Calculated properties

Ba3 Si2 Zn2 in C2/m was studied in DFT-r2SCAN, where its electronic DOS at the Fermi energy equals 0.58 per eV per atom.
Within r2SCAN+U+rVV10, Br12 Cu5 Rh1 in C2/m is found to have an electronic DOS at the Fermi energy of 0.21 per eV per atom.
Within DFT-r2SCAN, Fe1 Ru1 Si2 Y1 in I-4m2 is found to have an electronic DOS at the Fermi energy of 0.49 per eV per atom.
Y2Ni6SiB in R-3m was studied in DFT-r2SCAN, where its electronic DOS at the Fermi energy equals 0.70 per eV per atom.
Fe2Co3Pt4 in C2/m was studied in DFT-r2SCAN, where its electronic DOS at the Fermi energy equals 0.56 per eV per atom.
Ce1 Mo1 N3 in Pnma was studied in DFT-r2SCAN, where its electronic DOS at the Fermi energy equals 0.51 per eV per atom.
Sc4FeCu3 in P4/mmm was studied in DFT-r2SCAN, where its electronic DOS at the Fermi energy equals 0.88 per eV per atom.
As1 La4 P2 S1 in Imma was studied in r2SCAN+rVV10, where its electronic DOS at the Fermi energy equals 0.25 per eV per atom.
Within DFT-r2SCAN, Ga7Al3 in P-1 is found to have an electronic DOS at the Fermi energy of 0.31 per eV per atom.
Within DFT-r2SCAN, Al1 Hf1 Sc1 in I4mm is found to have an electronic DOS at the Fermi energy of 0.69 per eV per atom.
ScFe2Al10 in Cmcm was studied in DFT-r2SCAN, where its electronic DOS at the Fermi energy equals 0.30 per eV per atom.
Within DFT-r2SCAN, B2 Mn1 Ta1 in Pnma is found to have an electronic DOS at the Fermi energy of 0.36 per eV per atom.
Within DFT-r2SCAN, Fe8 Mn4 Y1 in I4/mmm is found to have an electronic DOS at the Fermi energy of 0.76 per eV per atom.
Within DFT-r2SCAN, Ba3 Pt2 Sn4 in C2/m is found to have an electronic DOS at the Fermi energy of 0.47 per eV per atom.
Ba2 O6 Os1 Sr1 in I4/m was studied in DFT-r2SCAN, where its electronic DOS at the Fermi energy equals 0.38 per eV per atom.
Within DFT-r2SCAN, Au3 Cu2 Pt2 in P-1 is found to have an electronic DOS at the Fermi energy of 0.33 per eV per atom.